| crystal | space group | system | theory | remark | result |
|---|---|---|---|---|---|
| Zn2O(SO4) | C2/m | (100) face, terminated by 2 O over Zn, from the bulk band edges | r2SCAN | - | ionization potential (IP) 7.41 eV |
| MgZn7Se8 | F-43m | Se self-interstitial (Se_i) | r²SCAN with HSE06 band edges | - | spectral width of the emission at T = 300 K (e⁻ capture, initial q = +1) 0.27 eV |
| Ba7Ir6O19 | C2/m | neutral Ba vacancy (V_Ba), 4i site at (0.07, 0, 0.66), Ba-rich conditions | r2SCAN | - | formation enthalpy 6.39 eV |
| Sr2Mn3Bi2O2(112) surface | I4/mmm | terminated by half a layer of Mn over Sr | r2SCAN | - | work function 3.33 eV |
| SrPdAgGe2(001) surface | I-4m2 | terminated by Ge over PdAg | r2SCAN | - | work function 4.53 eV |
| SmMoO4F(010) surface | P2_1/c | terminated by O over O, from the bulk band edges | HSE06 | 4f levels left out | E_vac − E_CBM 4.56 eV |
| MgAlF5(101) surface | Immm | terminated by half a layer of AlF2 over F, from the bulk band edges | r2SCAN | - | E_vac − E_CBM 1.77 eV |
| alpha-Mg3Bi2 | - | O-for-Bi substitution (O_Bi), growth conditions most conducive to defect formation | r²SCAN+rVV10 with HSE06 band edges | - | formation energy E_f of the defect with charge +1 for a Fermi level at the top of the valence band 1.54 eV; formation energy E_f of the defect with charge 0 for a Fermi level at the top of the valence band 1.78 eV |
| Y2TiVO6(010) surface | P2_1/c | terminated by O over O and Y | r²SCAN+U | - | shift of the outer O atoms toward the vacuum, relative to the slab midplane -0.26 Å |
| alpha-GeTe | R3m | Mn interstitial (Mn_i) | r²SCAN+rVV10 with HSE06 band edges | further charges may be stable | spectral width of the emission at T = 300 K (e⁻ capture, initial q = +2) 0.20 eV |
| Li5TaO5(110) surface | C2/m | terminated by half a layer of O over Li | r2SCAN | - | shift of the outer O atoms toward the vacuum, relative to the slab midplane -0.04 Å |
| WO(P2O7) | C2/m | Li interstitial (Li_i), growth conditions most conducive to defect formation | r²SCAN+rVV10 with HSE06 band edges | further charges may be stable | formation energy E_f of the defect with charge +1 for a Fermi level at the top of the valence band -2.52 eV; formation energy E_f of the defect with charge 0 for a Fermi level at the top of the valence band 0.08 eV |
| Li2TaNbO6 | P4mm | - | r2SCAN | - | volume per atom 12.4 Å^3/atom |
| InGaAs2 | - | C diffusing interstitially, ordered zinc-blende, q=0, unpaired electrons: 2 | HSE06 | The search reached its limit of time before it had tried every likely hop, so a lower path is likelier than usual; In r2SCAN, with 0 unpaired electrons, a form that isn't compact lies up to 0.2 eV below the one that the barrier counts from; In r2SCAN, at the highest saddle, a mostly filled level lies 0.22 eV above the host's conduction edge, so with that method's gap the defect may not hold this charge there; In HSE06 the form with 0 unpaired electrons is 0.08 eV lower, and its own barrier is 0.68 eV | energy barrier for diffusion within the (0 0 1) plane 0.69 eV |
| K4B10O15(OH)4 | C2/c | Ba-for-K substitution (Ba_K), 8f (0.06, 0.13, 0.43), growth conditions giving the lowest defect formation energy | r²SCAN with HSE06 band edges | - | formation energy E_f of the defect with charge +1 for a Fermi level at the top of the valence band -2.83 eV |
| Ba4La3F17 | P1 | Mg on La's site, site 1a at 0.34 0.21 0.91 | DD-RSH-CAM | - | (0/1+) charge transition level above the VBM 1.59 eV; (0/1+) charge transition level below the CBM 9.94 eV; (1−/0) charge transition level above the VBM 3.29 eV; (1−/0) charge transition level below the CBM 8.25 eV |